Calculated properties

When O vacancy with added F near the amorphous Al2O3/amorphous In3GaZn2O8 interface (at a depth of 0.4 Å in amorphous Al2O3 from interface 1) is calculated with hybrid DFT (HSE06) (remark: one site in one model; a lower structure may be missing; not checked against measurements), the E_b (positive if bound) vs. interstitial F 4.8 Å into amorphous Al2O3, E_F at the valence band maximum of amorphous In3GaZn2O8 is 1.21 eV, the binding energy relative to interstitial F 4.8 Å into amorphous Al2O3, bound positive, midgap Fermi level of amorphous In3GaZn2O8 is 1.21 eV and the F binding energy relative to interstitial F 4.8 Å into a-Al2O3, positive if bound, E_F at the CBM of a-In3GaZn2O8 is 1.21 eV.